compound; case; method; remark; stable charge state across the a-InGaZn₄O₇ band gap [e]
hydrogen interstitial close to the amorphous HfO₂/amorphous InGaZn₄O₇ interface; on the a-InGaZn₄O₇ side, 0.5 Å from interface 2, bonds: 1 O at charge +1, 2 Zn at charge -1; r²SCAN; "one site in one model; shallow levels aren't counted"; 1
V_O–2F complex near the interface of a-Al₂O₃ on a-InGaZn₄O₇; z = 0.1 Å into amorphous Al₂O₃, with z = 0 at interface 1; HISS; "one site in one model; shallow levels aren't counted"; 0.00